Simulation summary

Q: What does r2SCAN give for monoclinic Sn2Zn2As3Sb (C2, no. 5)?
A: The E_form is -0.21 eV atom⁻¹.

Q: What does PBEsol give for orthorhombic AlLiF4 (Cmmm, no. 65)?
A: The E_form is -3.35 eV atom⁻¹.

Q: What does r2SCAN give for orthorhombic In3Au6Nb2Ta (Cmmm, no. 65)?
A: The E_form is -0.13 eV atom⁻¹.

Task: estimate the LDA result for trigonal BiSeCl (P3m1, no. 156).
Answer: E_form -0.72 eV atom⁻¹

Task: estimate the rev-vdW-DF2 result for rhombohedral BiAuTe2 (R-3m, no. 166).
Answer: E_form -0.06 eV atom⁻¹

Q: What does PBEsol give for tetragonal SnAgPd2 (P4/mmm, no. 123)?
A: The E_form is -0.33 eV atom⁻¹.

Task: estimate the optB88-vdW result for cubic V4MoSc (F-43m, no. 216).
Answer: E_form 0.09 eV atom⁻¹

Q: What does SOGGA give for rhombohedral V3TiO6 (R3, no. 146) (remark: doubtful)?
A: The E_form is -2.49 eV atom⁻¹.

Q: What does vdW-DF-C09 give for tetragonal Zn2Au4Y3La3 (I4/mmm, no. 139) (remark: doubtful: it includes the strain energy of another functional's geometry)?
A: The E_form is -0.60 eV atom⁻¹.

Q: What does LDA give for tetragonal RuMoTaTi (P4mm, no. 99) (remark: doubtful: it includes the strain energy of another functional's geometry)?
A: The E_form is -0.40 eV atom⁻¹.

Q: What does RPA@r2SCAN give for monoclinic GaAlInScN4 (Cm, no. 8)?
A: The E_form is -0.78 eV atom⁻¹.

Task: estimate the rSCAN result for tetragonal CuPt2Mg3 (P4/mmm, no. 123).
Answer: E_form -0.64 eV atom⁻¹

Task: estimate the PBEsol result for Hg6Se2Te3S (C2).
Answer: E_form -0.08 eV atom⁻¹

Task: estimate the r2SCAN result for orthorhombic Ga2CaO4 (Cmcm, no. 63).
Answer: E_form -2.41 eV atom⁻¹

Task: estimate the MACE-MPA-0 (machine-learned potential) result for orthorhombic Sr4SSe3 (Pmmm, no. 47).
Answer: E_form -2.09 eV atom⁻¹

Q: What does rev-vdW-DF2 give for rhombohedral ZnNaSeH (R-3m, no. 166)?
A: The E_form is -0.59 eV atom⁻¹.

Q: What does PET-OMAD-S (machine-learned potential) give for SrAgCuGe2 (I-4m2)?
A: The E_form is -0.36 eV atom⁻¹.

Q: What does WC give for tetragonal Cd2GeSiBi4 (I-4, no. 82)?
A: The E_form is 0.26 eV atom⁻¹.

Q: What does PBEsol give for tetragonal GaNi2Sc3 (P4/mmm, no. 123)?
A: The E_form is -0.55 eV atom⁻¹.

Q: What does PBEsol give for tetragonal AlIn2NP2 (I-4m2, no. 119)?
A: The E_form is -0.17 eV atom⁻¹.

Task: estimate the HSE06 result for Mo4Ru3Al (P4/mmm).
Answer: E_form 0.01 eV atom⁻¹

Task: estimate the WC result for CdZn4S3Se2 (R3m) (remark: doubtful: it includes the strain energy of another functional's geometry).
Answer: E_form -0.68 eV atom⁻¹

Task: estimate the SCAN+rVV10 result for monoclinic AgCuN2C2O2 (C2/m, no. 12).
Answer: E_form 0.33 eV atom⁻¹

Task: estimate the PET-OMat-S (machine-learned potential) result for tetragonal NiPtRhW (I-4m2, no. 119).
Answer: E_form -0.26 eV atom⁻¹